Calculated properties

compound; system; functional; remark; result
an isolated pair of neutral H and Rh atoms; lowest electronic state found, relative to the separate atoms; scalar-relativistic ωB97M-V; not checked against measurements; "V(r = 1.2 Å) -1.359 eV; V(r = 1.3 Å) -2.352 eV"
beta-Si3N4; Mg substitutional on Si adjacent to an O substitutional on N, charge +1, spin 1, on the N site with 3 Si at a mean 1.74 Å, about C1 symmetry, nucleus: Si with 4 N at 1.71 to 1.74 Å, 1.74 Å from the atom with the most spin; DD-PBE0 on HSE06 geometries; the isotropic part lacks core polarization; "isotropic HFCC of ²⁹Si 14.2 MHz; ²⁹Si anisotropic HFCC A_aniso (A∥ = A_iso + 2A_aniso) -0.18 MHz"
isolated neutral V–Pd atom pair; lowest state found, classical two-body scattering using the repulsive portion of V(R), COM collision energy; scalar-relativistic LDA; not checked against measurements; "momentum-transfer cross section at 100 eV 3.74 Å²; momentum-transfer cross section at 300 eV 2.41 Å²; momentum-transfer cross section at 1000 eV 1.36 Å²; momentum-transfer cross section at 3000 eV 0.710 Å²"
gas-phase DEA reaction SCl2 + e⁻ → SCl⁻ + Cl; -; B2GP-PLYP-D3(BJ)//ωB97X-D3(BJ); not checked against measurements; thermodynamic energy threshold E_thr at 0 K 0.05 eV
H_i point defect near the interface of a-HfO2 on a-Al2O3; on the a-Al2O3 side, 4.6 Å from interface 2, bonds: 1 O at charge +1, 2 Al at charge -1; HISS; "one site in one model; the same calculation in HSE06 missed its lab check"; +1/-1 trap level above the valence band edge of amorphous HfO2 4.35 eV
wurtzite BeO; B substitutional on Be, direction-averaged, q = +1, n_def = 1e20 cm⁻³, carrier-phonon scattering not included; PBEsol (partly with r2SCAN force constants) + T-matrix and Boltzmann transport; "the same calculation in r2SCAN missed its lab check on dopants that give free carriers; the defect's scattering is probably a little low"; lattice thermal conductivity at 300 K with defect scattering from force-constant changes only 273 W/m-K
oxidation of the Si-Ge bond in the SiGe cluster model SiH(GeH3)(OH)-GeH3 by aqueous peracetic acid; with 3 extra water molecules treated explicitly, 1 mol L⁻¹ etchant, oxidation via a multistep mechanism; ωB97M-V/SMD//B3LYP-D4; this method missed its lab check; Eel(product complex) − Eel(separated reactants) -509.2 kJ mol⁻¹
splitting of a free SiHI2 molecule into neutral SiHI and I fragments; -; r2SCAN-D4//ωB97X-D3(BJ); not checked against measurements; BDE(0 K) 2.22 eV
splitting of a free RhF(CO)2 molecule into neutral Rh(CO)2 and F fragments; -; B2GP-PLYP-D3(BJ)//ωB97X-D3(BJ); not checked against measurements; BDE(0 K) 4.34 eV
gaseous SiF; name: fluorosilylidyne radical; PBE0-D3(BJ)//ωB97X-D3(BJ); this method's mean absolute error is over its lab check's limit; adiabatic electron affinity EA_ad 0.95 eV
InF3(01-12); reaction In(OCH3)* + 2 F* → In vacancy + InF2(OCH3)(g) at a top In atom (originally bonded to 6 F), 1.17 nm² cell; ωB97M-V//r2SCAN+rVV10; not checked against measurements; desorption energy (E_des) of the etch product 5.09 eV
gaseous MoF3Cl2; name: dichlorotrifluoromolybdenum; binary-encounter-Bethe (BEB) theory on Hartree-Fock orbitals with an ωB97M-V threshold; "not checked against measurements; its ionization threshold is unsure; Hartree-Fock's electronic state may differ from DFT's"; "total EI cross section (12 eV) 0.237 Å²; total EI cross section (15 eV) 0.855 Å²; total EI cross section (20 eV) 2.82 Å²; total EI cross section (30 eV) 6.59 Å²; total EI cross section (50 eV) 10.3 Å²; total EI cross section (70 eV) 11.5 Å²"
3C-SiC; vanadium substitutional on C; r2SCAN with HSE06 band edges; "a further charge may be stable; this method missed its lab check"; "upper limit of the stable charge-state range 3 e; minimum stable charge state 0.00 e"
clean α-Al2O3(1-102) surface; "surface O atom (bonded to 4 Al; 2.1 Å below the surface's top heavy atom; one of 10 alike)"; HSE06 ΔSCF on r2SCAN+rVV10 geometries; -; "O 1s binding energy (referenced to the vacuum level, calibrated to one measured line) 536.04 eV; ΔEB(O 1s) relative to the substrate line 0.13 eV"
vertical stack of monolayer InSe (top) and polar monolayer α-In2Se3 (bottom); 1×1 on 1×1 supercell, polar layer strained to match, polarization pointing away from InSe, which sits on the sixfold-coordinated side; rev-vdW-DF2; not checked against measurements; "absolute VBM position (referenced to the vacuum above) -5.959 eV; conduction band edge with respect to the vacuum level above the slab -5.495 eV"
gaseous HfF4(PH3); name: tetrafluoro(phosphine)hafnium; ωB97X-D3(BJ); -; vibrational zero-point energy 0.950 eV